With rVV10, we obtain for C6N6O3 (#14) a wavenumber of the lowest-lying optical phonon at the Brillouin zone centre (negative if imaginary) of 22.39 cm⁻¹.
With PET-OMAD-S (machine-learned potential), we obtain for SrNiCl6 (R-3) a wavenumber of the lowest-lying optical phonon at the Brillouin zone centre (negative if imaginary) of 66.42 cm⁻¹.